DFT results

Crystal & Space group & Case & observed & Method & Lattice thermal conductivity along c at 300 K by the Boltzmann equation in HSE06 [W/(m K)] \\
\hline
TiGaO3 & P-3 & temperature: 300 & - & HSE06 & 11.21 \\
Ga4GeSb2Te & I-4 & temperature: 300 & - & HSE06 & 11.26 \\
CdInAsS & Pmn21 & temperature: 300 & - & HSE06 & 12.61 \\
Al3AgAs2Te2 & P-4m2 & temperature: 300 & - & HSE06 & 1.49 \\
langasite-type Ba3Zn3TeO14P2 & - & temperature: 300 & - & HSE06 & 2.16 \\
PtAgAsS2 & Cmc2_1 & temperature: 300 & - & HSE06 & 2.28 \\
In2HgCu2S5 & Cm & temperature: 300 & - & HSE06 & 1.71 \\
AlZnAsS & R3m & temperature: 300 & - & HSE06 & 17.86 \\
beta-Ca2SiO4 & - & temperature: 300 & - & HSE06 & 2.25 \\
SnHgCuAgS4 & I-4 & temperature: 300 & - & HSE06 & 1.28 \\
MgGaTiP3O12 & R3c & temperature: 300 & - & HSE06 & 3.31 \\
Li2CaSiO4 & I-42m & temperature: 300 & - & HSE06 & 4.76 \\
Cs2SnAs2 & Ibam & temperature: 300 & - & HSE06 & 1.28 \\
orthorhombic TiY2O5 & - & temperature: 300, grain: 1 & - & HSE06 & 6.26 \\
Ga2BaSe4 & Cccm & temperature: 300 & - & HSE06 & 1.18 \\
ZnAlSbTe & Pmn21 & temperature: 300, grain: 20 & - & HSE06 & 13.45 \\
chalcopyrite ZnSiAs2 & I-42d & temperature: 300 & thermal conductivity 0.14 W/(cm K) (300 K) & HSE06 & 20.76 \\
RuSn & P213 & temperature: 300 & - & HSE06 & 7.41 \\
beta-Sr2SiO4 & P21/c & temperature: 300 & - & HSE06 & 1.47 \\
SnGa2Te & I-42d & temperature: 300 & - & HSE06 & 7.68 \\
InCuSiS4 & I-4 & temperature: 300 & - & HSE06 & 9.08 \\
Li5YS4 & Immm & temperature: 300 & - & HSE06 & 3.28 \\
LiMgPdSn-type AlCoFeTi & - & temperature: 300 & - & HSE06 & 91.32 \\
In2Ag2SeS3 & C2 & temperature: 300 & - & HSE06 & 1.59 \\